Simulation summary

Task: estimate the an independent-particle absorption spectrum (r²SCAN, shifted to HSE06's gap) result for ScAlB2O6 in R-3, No. 148.
Answer: theoretical absorption onset offset E_onset − Eg 0.32 eV, optical anisotropy Δn (589 nm) 0.053 and refractive index at a wavelength of 589 nm 1.79